Calculated properties

bct Sn (I4/mmm, no. 139) by PBE+D3(BJ) -> Debye temperature from elastic constants 139.9 K [measured: Sn (white, I41/amd): Debye temperature 199 K (calorimetric, low-temperature limit)]
BeCd3S2Se2 (Cmm2, no. 35) by r²SCAN -> Debye temperature from elastic constants 246.9 K